## SrZn$_{2}$As$_{2}$ (I4/mmm)
HSE06 results
cell volume per atom: 22.0 A^3/atom